Calculated properties

zirconium orthosilicate [I4_1/amd], pair made of H at an interstitial site and Al on the Si site, charge 0, C1 symmetry, atom: the defect's H, with 1 O and 1 Zr as neighbours / r2SCAN / bond angle O-H-Zr: 62 degrees / distance H···O (to the nearest acceptor that the O-H faces): 1.95 Å / distance O···O (to the nearest acceptor that the O-H faces): 2.92 Å / angle O-H···O (to the nearest acceptor that the O-H faces): 167 degrees